Calculated properties

film of ScCo₂ on 3C-SiC (001) / r2SCAN with HSE06 band edges (remark: this method failed its lab check) / n-SBH: 0.78 eV / p-SBH: 1.44 eV
Fd-3m ScNi2(111) on P63/mmc BN(0001) / r2SCAN+rVV10 / shortest nearest-neighbor distance across the interface: 2.14 Å / potential step due to the interface dipole: 1.25 eV
P4/mmm TiAlN2(001) [rock salt (100)] on Immm LiC(101) / r2SCAN+rVV10 / shortest nearest-neighbor distance across the interface: 2.05 Å / potential step due to the interface dipole: -0.47 eV
P63/mmc Ti2InN(0001) on F-43m BAs(110) / r2SCAN+rVV10 / shortest nearest-neighbor distance across the interface: 2.16 Å / potential step due to the interface dipole: 0.05 eV
AlN (101̄0) with an Ir (001) overlayer / r2SCAN+rVV10 / separation between the metal and substrate slabs: 1.96 Å
a-Al₂O₃ with a Bi₃Zr overlayer / r2SCAN (remark: a learned potential made the glass; this method failed a lab check: effective work function on HfO₂) / effective gate work function φm,eff: 4.170 eV
tetragonal BaTe₂ (101)/tetragonal ZnAl₂Se₄ (100) stack / r2SCAN+rVV10 with HSE06 band edges / hole barrier from BaTe₂ into ZnAl₂Se₄: 1.51 eV / electron barrier from ZnAl₂Se₄ into BaTe₂: -0.64 eV
interfacial gallium impurity on silicon lattice sites, NiSi(010) on Si(001), 1.69 × 10¹⁴ atoms per square centimeter / r2SCAN (remark: an idealized interface; this method failed its lab check) / impurity energy at the interface relative to the Si interior: -0.94 eV / interface segregation energy with respect to a bulk-like site in NiSi: -0.22 eV / site energy inside NiSi with respect to that inside Si: -0.72 eV / n-SBH shift relative to the undoped interface: 0.03 eV